First-principles data

According to DFT-HSE06, the C_{N}–N_{O} pair in Si2N2O (disilicon dinitride oxide) (Cmc21) (charge +1, spin 1/2, about C1 symmetry, nucleus: Si with 1 O at 1.62 Å and 3 N at 1.72 to 1.76 Å, 5.57 Å from the atom with the most spin) (remark: the isotropic part lacks core polarization) has a ²⁹Si a_iso of -7.73 MHz and a silicon-29 dipolar hyperfine coupling constant (A∥ − A_iso)/2 of -0.89 MHz.
At the DFT-r2SCAN level, polar orthorhombic (Pca21) ZrO2 with Ge on 6.25% of the cation sites and Sn on 6.25% of the cation sites (stress-free, one quasi-random Zr28Ge2Sn2O64 cell) (remark: not checked against measurements) shows a lattice constant a of 5.350 Å, a b-axis lattice constant of 5.044 Å and a unit-cell dimension along the c axis of 5.089 Å.
At the rev-vdW-DF2 level, the band of the Si-O stretch of OH bonded to Si (mixed with the motion of the slab's own bonds; 2 modes per cell) at the reacting site before the step O-HfI3* + NH3 → O-HfI2(NH2)* + HI (earlier: HfI4 binds at O-H and loses I as HI) on α-cristobalite SiO2(101) surface with 4.9 single silanol groups per nm² (cell area 1.6 nm²) (remark: such values missed their lab check in r2SCAN+rVV10) shows an ω_harm (intensity-weighted mean) of 947 cm⁻¹.
According to LDA on r2SCAN+rVV10 geometries, (001)-oriented polar orthorhombic Hf0.5Zr0.5O2 (space group Pca2_1) between short-circuited oxygen-terminated RuO2(100) electrodes (8 cation planes thick, ordered alloy, rutile RuO2 strained to fit the film, abrupt single-domain model, polarization counted from cubic fluorite, with 1/2 O removed and 1/2 F added for each outermost cation at its top interface, at the bottom electrode) (remark: the same calculation in r2SCAN+rVV10 missed its lab check; an electrode reconstructed; sensitive to spin; includes any change in the interface's bonding) has a ΔΦB for electrons (P away from electrode − P toward electrode) of 1.46 eV.
At the rev-vdW-DF2 level, SiHC(CH3)(NCH3)2 on Ni(111) (remark: some starts fell apart, so it may be short-lived) shows a net Bader charge of the adsorbate of -0.29 e, an adsorbate-induced work function change, one adsorbate per 0.85 nm² of -1.42 eV and a largest harmonic frequency of the adsorbed species of 3050 cm⁻¹.
According to DFT-r2SCAN, an O atom (bonded to 1 Ga and 3 Zn; 2.68 Å from the defect) at an O vacancy holding one H (charge +1; as H on metal; the missing O was bonded to 2 Ga and 1 Zn; nearest metals Ga at 1.6 Å, Ga at 2.0 Å, Zn at 2.5 Å, Zn at 3.1 Å and Zn at 3.3 Å) in amorphous ternary oxide containing gallium and zinc in a mole ratio of 1 to 1 (remark: not checked against measurements; a learned potential made the glass; without the cell's charged background, about 0.2 eV higher per unit of positive charge; with the core hole its sign may differ) has an O 1s binding energy shift in the initial-state approximation, relative to the O mean in the pristine film of 0.51 eV and a defect-induced initial-state shift in the O 1s binding energy of the same atom of 0.12 eV.
At the optB88-vdW//rev-vdW-DF2 level, the reaction Co(CH2CHCH2)(CO)3* + H* → Co(CO)3* + CH3CHCH2* on Co/Si-terminated CoSi(100) precovered with 15.4 H per nm² (surface cell area 1.56 nm²) (remark: the same calculation in rev-vdW-DF2 missed its lab check on clean surfaces' barriers; the clean surface's value is doubtful; the barrier may be too low, as DFT didn't follow the whole path; only an estimate, as no saddle converged; the clean surface's cell may differ in width; further bonds break past the saddle; it binds differently on the clean surface) shows a difference in gas-referenced transition-state energy between the covered and clean surfaces (covered − clean) of 1.46 eV.
According to ωB97M-V//r2SCAN+rVV10, AlEt3 adsorbed on a free monolayer of WS2 (adsorbed without dissociation, 0.72/nm²) (remark: not checked against measurements; counts from the monomer, though the vapour can be largely dimers) has an energy of adsorption, negative when adsorption is favorable of -0.90 eV.
According to HSE06 ΔSCF on r2SCAN geometries, a Ga atom (with a share of the trapped electrons; neighbours O at 1.88, 2.00, 2.08 and 2.13 Å; nearest metal In at 2.86 Å; 1.88 Å from the defect) at an O vacancy holding one H (charge -1; as H on metal; the missing O was bonded to 2 In and 1 Ga; nearest metals In at 1.9 Å, Ga at 1.9 Å, In at 2.4 Å, Zn at 2.6 Å and Zn at 3.3 Å) in amorphous In-Ga-Zn-O (In:Ga:Zn = 2:1:3) (remark: not checked against measurements; a learned potential made the glass; it may ionize in a larger cell; metals trap two of the electrons, and in HSE06 such forms are almost never as stable as charge +1; without the cell's charged background, about 0.2 eV higher per unit of positive charge) has an EB(Ga 2p) − ⟨EB(Ga 2p, defect-free film)⟩ of -0.60 eV.
According to DFT-HSE06, C interstitial near the 4H-SiC(11-20)/nitrided SiO2 interface (0.9 Å into the 4H-SiC from interface 2, bonded to 1 O at charge +2, bonded to 1 N + 3 Si at charge -2) (remark: one site in one model; not converged with the cell's size; its depth differs with its charge; this method missed its lab check; includes rebonding) has a vertical (+2 → +1) level relative to the valence band maximum of 4H-SiC of 3.11 eV, an ionic relaxation energy in charge state +1 after a vertical transition from charge state +2 of 2.69 eV and a ΔQ (+2/+1) of 20.3 amu^½ Å.
According to DFT-r2SCAN, the B_{Ge}–N_{Ge} pair in Ge (germanium) (at the measured lattice, charge 0, C3v symmetry, local vibrational mode: the 3rd highest of 3) has a harmonic wavenumber of 352 cm⁻¹, a harmonic vibrational frequency (64-site supercell, single k-point) of 350 cm⁻¹ and a harmonic LVM frequency for ¹⁰B instead of ¹¹B at the defect B site of 367 cm⁻¹.
According to DFT-r2SCAN, an O atom (bonded to 2 Ga and 1 Zn; 3.82 Å from the defect) at interstitial H (charge -1; as H on metal; nearest metals Ga at 1.5 Å, Zn at 2.1 Å, Ga at 2.5 Å, Ga at 2.8 Å and Ga at 2.9 Å) in amorphous ternary oxide containing gallium and zinc in a mole ratio of 5 to 1 (remark: such values missed their lab check; a learned potential made the glass; usually not the lowest form at this charge) has a nuclear quadrupole coupling constant C_Q of ¹⁷O of 6.30 MHz and a quadrupolar asymmetry parameter ηQ of 0.50.
At the DFT-HSE06 level, interstitial Cu near the interface of amorphous Al2O3 on amorphous InGa3Zn2O8 (1.0 Å into the amorphous InGa3Zn2O8 from interface 2, bonded to 4 O at charge +3, bonded to 2 O at charge +1) (remark: one site in one model; the glass itself may hold the carrier; includes a wider rearrangement of the stack; the defect moves or rebonds away from this site; not converged with the cell's size) shows a trap energy ET − EV for the +3/+2 transition, with respect to the a-InGa3Zn2O8 valence band of 0.40 eV, an Ec − E(+3/+2), amorphous InGa3Zn2O8 of 2.46 eV, a trap energy ET − EV for the +3/+2 transition, with respect to the a-Al2O3 valence band of 0.02 eV, an Ec − E(+3/+2), amorphous Al2O3 of 5.42 eV, a trap energy ET − EV for the +2/+1 transition, with respect to the a-InGa3Zn2O8 valence band of 2.62 eV and an Ec − E(+2/+1), amorphous InGa3Zn2O8 of 0.24 eV.
At the optB88-vdW//rev-vdW-DF2 level, the reaction tmm* → CH2C(CH)CH2* + H* on Al-terminated NiAl(100) (tmm: trimethylenemethane) (remark: the same calculation in rev-vdW-DF2 missed its lab check) shows an activation barrier relative to the adsorbed reactant of 1.53 eV.
At the r2SCAN with half a core hole level, an O atom (neighbours Ga at 1.89 Å (which has 5 O), Zn at 2.11 Å (5 O), In at 2.13 Å (6 O), In at 2.25 Å (6 O)) in a-InGaZnO4 obtained at a quenching rate of 3 K ps⁻¹ (sample 8, generated by quenching, no defect introduced, smeared by 1 eV, energy axis anchored to the peak position measured for ZnO) (remark: such values missed their lab check; a learned potential made the glass) shows an oxygen K-edge photoabsorption onset (defined by σ reaching 0.25 Mb) of 532.37 eV, an intensity-weighted mean energy of the O K-edge absorption (528–548 eV) of 538.77 eV, an O K-edge XANES peak energy (peak 1 of 3) of 535.0 eV, an O K-edge photoabsorption peak location (no. 2 of 3) of 537.7 eV and an energy of the 3rd of 3 absorption maxima at the oxygen K edge of 540.4 eV.
At the DFT-r2SCAN level, interstitial He at the perfect screw dislocation in Si (elemental silicon) (Fd-3m) (Burgers vector 1/2⟨110⟩, line along ⟨110⟩, core structure: glide set, reconstructed with a double period, one defect per 15.4 Å of line) (remark: this method missed its lab check; the clean core has a lower form, which was corrected for) shows an Eb to the dislocation (q = 0, Eb > 0 attractive) of 0.65 eV.
According to DFT-r2SCAN, an O atom (bonded to 2 In and 2 Zn; 3.43 Å from the defect) at an O vacancy holding one H (charge -1; as H on metal; the missing O was bonded to 1 In and 2 Zn; nearest metals Zn at 1.6 Å, Zn at 1.8 Å, In at 1.8 Å, In at 2.8 Å and Zn at 2.8 Å) in amorphous In-Ga-Zn oxide (In:Ga:Zn = 1:1:4) (remark: such values missed their lab check; a learned potential made the glass; metals trap two of the electrons, and in HSE06 such forms are almost never as stable as charge +1) has a nuclear quadrupole coupling constant C_Q of ¹⁷O of -2.95 MHz and a quadrupolar asymmetry parameter ηQ of 0.65.
According to HSE06 ΔSCF, an N atom (bonded to 3 Si at 1.79 to 1.82 Å; 2.3 Å from the defect's centre; 4.8 Å into the amorphous Si3N4 from the interface at the Ga face (0001) of GaN) at an N vacancy (charge +1; 3.7 Å into the amorphous Si3N4 from the interface at the Ga face (0001) of GaN) in a stack of GaN/Si3N4 heterostructure formed on the polar surfaces of GaN (remark: atoms' shifts narrowly missed their lab check; one small model of the interface; includes a wider rearrangement of the stack; a lower structure may be missing) has a N 1s core-level shift (CLS) referenced to the same atom in the defect-free cell of 0.58 eV.
At the r2SCAN+rVV10 on rescaled r2SCAN geometries level, N trapped at a vacancy of Ni in Ni2Al3 (P-3m1) (N next to 4 Al, including the vacancy's formation, N taken from N2 gas, removed Ni referred to the pure element) (remark: not checked against measurements) shows a dissolution energy neglecting zero-point vibrations of 1.45 eV and an E_sol incl. r2SCAN ZPE of 1.46 eV.
According to DFT-r2SCAN, polar orthorhombic ZrO2 (S.G. 29, Pca21), 1.56% O site vacancies, uncompensated (biaxially strained (-2%) (001) film, Zr32O63 cell, single-domain reversal with the polar and non-polar spacer layers swapping roles) (remark: the same calculation in r2SCAN+rVV10 missed its lab check; real films switch at far lower fields) has an intrinsic switching field from the maximum slope of the energy path, forward of 10.6 MV/cm and an intrinsic switching field from the maximum slope of the energy path, backward of 9.1 MV/cm.
At the DD-PBE0 on r2SCAN geometries level, an extra Ag atom in amorphous SiO2 of ordinary density, built by bond switching (charge +2, Fermi level at mid-gap, mean over cells' lowest sites) (remark: not checked against measurements; the glass is a bond-switching model) shows an E_sol (ref. free Ag atom) of 3.37 eV.
At the DFT-HSE06 level, a Ge dangling bond (backed by two Ge and one O) near the interface of HfO2 on Ge(001) (0.4 Å into the Ge from interface 2, the lower (001) face of Ge against HfO2, total charge 0, reaction: Ge• + H2O → Ge-OH + H) (remark: one path at one site in one model; the released atom ends up bonded, not free; may include a change elsewhere in the stack; the climb out of an intermediate well exceeds this barrier; more than one step, with one saddle converged; not checked against measurements) shows an activation energy of the reverse reaction of 0.32 eV.
According to DFT-r2SCAN, migration of the chlorine interstitial in ZrSi2 (zirconium disilicide) (Cmcm) (in its equilibrium configuration Cl kicks out a host Si and occupies its site, at the rate-limiting transition state for 3D diffusion, Cl coordinated by 2 Si and 3 Zr, host Si displaced off-lattice) (remark: rough, from a coarse k-mesh) has a defect relaxation volume of 30.4 Å3.
At the DD-r2SCAN level, a Mg_{Sn} center in rutile tin(IV) oxide (P42/mnm) (total spin moment of 2 μB in the 0 charge state and 1 μB in the -1 charge state) (remark: such values missed their lab check) shows an emission linewidth at 0 K for electron capture by the 0 charge state of 0.55 eV.